Task: estimate the r2SCAN meta-GGA result for the Co16Si15Bi(331) surface (Fm-3m, cubic) (remark: perhaps lowered by a distortion).
Answer: surface energy 0.83 J/m²

Q: What does r2SCAN meta-GGA give for the Cu16Mg6Si7(110) surface (Fm-3m, cubic)?
A: The surface energy is 1.23 J/m².

Q: What does r²SCAN+rVV10 give for the AgCu4Zr(110) surface (F-43m, cubic)?
A: The surface energy is 2.19 J/m².

Task: estimate the r2SCAN meta-GGA result for the WHf15O32(10-1) surface (Cm, monoclinic).
Answer: surface energy 1.35 J/m²

Q: What does r²SCAN+rVV10 give for the chalcopyrite-type LiPN2(101) surface (remark: may be polar)?
A: The surface energy is 2.60 J/m².

Q: What does r2SCAN meta-GGA give for the CuPd3Ca2(01-12) surface (R-3m, rhombohedral)?
A: The surface energy is 1.15 J/m².

Q: What does r²SCAN+rVV10 give for the SnHgAg2Te3S(010) surface (Cm, monoclinic)?
A: The surface energy is 0.42 J/m².

Q: What does r²SCAN+rVV10 give for the (112) surface of Ga4GeSb2S (I-42m) (remark: may be polar)?
A: The surface energy is 0.70 J/m².

Task: estimate the DFT (PBEsol) result for the Ni2LaP2(001) surface (I4/mmm, tetragonal) (treated as non-magnetic).
Answer: surface energy 1.38 J/m²

Task: estimate the r2SCAN meta-GGA result for the (110) surface of K6Si2O7 (P21/c).
Answer: surface energy 0.55 J/m²

Task: estimate the r2SCAN meta-GGA result for the NiVSi(101) surface (Pnma, orthorhombic).
Answer: surface energy 2.52 J/m²

Q: What does r²SCAN+rVV10 give for the Ba4P2O(100) surface (Cmce, orthorhombic)?
A: The surface energy is 0.61 J/m².